Computed values

We ran r²SCAN on palmierite-type barium orthovanadate and found that its formation energy per atom is -3.15 eV atom⁻¹.